## HF attack with Si–N bond breaking at the SiF₂-NH site of a SiF₂NH(SiH₂NH) ring cluster representing silicon nitride in aqueous medium, microsolvated by 3 extra waters, 1 mol/L etchant, associative route, not the most favorable path found
r²SCAN-D4/SMD//B3LYP-D4 results
remark: this method missed its lab check; ωB97M-V's Si-N barriers are far below those from measured etch rates
Gibbs energy barrier at 25 °C (largest rise from the reactants or any minimum reached first): 30.7 kJ/mol

## hydrolysis of the Si–N bond in the silicon nitride cluster model Si(OH)₃-NHSiH₃ by water in aqueous solution, microsolvated by 2 additional waters, in pure water, associative channel
DLPNO-CCSD(T)/CBS//B3LYP-D4 plus ωB97M-V/SMD solvation results
remark: this method missed its lab check; ωB97M-V's Si-N barriers are far below those from measured etch rates
Gibbs energy barrier at 25 °C (largest rise from the reactants or any minimum reached first): 103.8 kJ/mol
log10 of the Eyring rate per bond in s⁻¹ (25 °C, in pure water): -5.4

## aqueous Si-O scission with the H₃PO₄/H₃O⁺ pair as the etchant (SiF₃-OSiH₃ cluster for SiO₂), 3 additional explicit water molecules, 1 M preassociated etchant, associative pathway
r²SCAN-D4/SMD//B3LYP-D4 results
remark: this method missed its lab check; rough, as its top isn't a saddle
Gibbs energy barrier at 25 °C (largest rise from the reactants or any minimum reached first): 56.7 kJ/mol
log10 of the Eyring rate per bond in s⁻¹ (25 °C, 1 mol/L of preassociated etchant): 2.9

## Ge–Si bond cleavage in GeH₃-SiH₃ (a cluster model of SiGe) by aqueous F⁻ in the presence of NH₄⁺, microsolvated by 3 additional H2O, c(preassociated etchant) = 1 mol/L, direct path without an adduct
ωB97M-V/C-PCM//B3LYP-D4 results
remark: this method missed its lab check; rough, as its top isn't a saddle; ωB97M-V's barriers for Ge and SiGe are far above those from measured etch rates
Gibbs energy barrier at 25 °C (largest rise from the reactants or any minimum reached first): 173.5 kJ/mol
log10 of the Eyring rate per bond in s⁻¹ (25 °C, 1 mol/L of preassociated etchant): -17.6